Calculated properties

When N substituting for O in a sheet of thallium(I) oxide (Tl2O) (6.25% N substitution) is calculated with DFT-PBEsol, the total magnetic moment per cell is 1 μB and the highest spin moment of any atom is 0.527 μB. When a (100)-cut slab of ordered W0.6Mo0.4 (film thickness ~13 Å, {211}-oriented with respect to the parent cubic axes, Ta in place of the outermost W) is calculated with DFT-PBE, the N(E) within ~0.2 eV of EF is 0.727 states/eV per atom. When a neutral native Mg interstitial in MgGeTi2O6 (R3) (relative to the pure elements, supercell of 40 atoms) is calculated with DFT (r2SCAN) (remark: doubtful: it includes the strain energy of another functional's geometry), the formation energy is 0.19 eV. When the NiRuSi2 (001) surface (P2_1) (film 4.6 angstroms in thickness) is calculated with DFT-PBEsol, the work function Φ is 4.48 eV. When the NiCs2O2 (110) surface (I4/mmm) (film 6.2 angstroms in thickness) is calculated with PBE+U, the highest spin moment of any atom is 1.436 μB. When Si5C (I-4m2) is calculated with DFT (LDA), the N(E) within ~0.2 eV of EF is 0.041 states/eV per atom. When the NaCl-type tin selenide (110) surface (film 12.6 angstroms in thickness) is calculated with rev-vdW-DF2, the specific surface energy is 0.43 J/m². When the Al3As2Sb (11-20) surface (P3m1) (film 8.3 angstroms in thickness) is calculated with HSE06@PBE, the computed min. direct gap is 1.833 eV. We ran r²SCAN+rVV10 on Bi substituting for Nb in WNbSe4 (P-3m1) (16.7% Bi substitution) and found that its cell parameter a is 3.422 Å, its lattice constant c is 26.09 Å, its avg. dopant–NN distance (6 neighbors) is 2.843 Å and its ΔV_atom/V_atom is 2.469 %. When Se substituting for S (next to 3 Sn) in Sn3ZrS8 (R-3m) (substitution level 1/16) is calculated with DFT (r2SCAN), the computed maximum bandgap in the neighbourhood of the Fermi energy is 0.956 eV and the computed E_LUMO − E_HOMO is 0.956 eV. We ran bond-order (force field) on Cd4ZnTe5 (Imm2) and found that its wavenumber of the lowest-lying optical phonon at the Brillouin zone centre (negative if imaginary) is 41.34 cm^-1. We ran DFT (LDA) on the potassium nitrate phase IV (010) surface (Pnma) (film 7.9 angstroms in thickness) and found that its mean nearest-neighbor separation is 1.525 Å, its film thickness measured between the outermost atomic centers is 7.258 Å and its closest atom–atom distance is 1.229 Å.